{"formula": "GaIn3TeSe3", "sg": "Pm, monoclinic", "xc": "rev-vdW-DF2", "E_f [eV atom⁻¹]": -0.42}
{"formula": "TiNa2F6", "sg": "P-31m, trigonal", "xc": "PBEsol", "E_f [eV atom⁻¹]": -3.20}
{"formula": "Sr2TaO4", "sg": "I4/mmm", "xc": "N12", "remark": "doubtful: it includes the strain energy of another functional's geometry", "E_f [eV atom⁻¹]": -2.73}
{"formula": "Ta5W2CN6", "sg": "P3m1", "xc": "HSE06", "E_f [eV atom⁻¹]": -0.79}
{"formula": "Pd3Co2Si10", "sg": "Immm, orthorhombic", "xc": "vdW-DF-cx", "remark": "doubtful: it includes the strain energy of another functional's geometry", "E_f [eV atom⁻¹]": -0.30}
{"formula": "LuSbI6", "sg": "C2", "xc": "SCAN+rVV10", "remark": "doubtful: it includes the strain energy of another functional's geometry", "E_f [eV atom⁻¹]": -1.18}
{"formula": "Cu4Sn3Pb5", "sg": "P-43m", "xc": "r2SCAN", "E_f [eV atom⁻¹]": 0.15}
{"formula": "PtSn3S8", "sg": "R-3m, rhombohedral", "case": "isolated sheet, 1 monolayer", "xc": "rev-vdW-DF2", "E_f [eV atom⁻¹]": -0.45}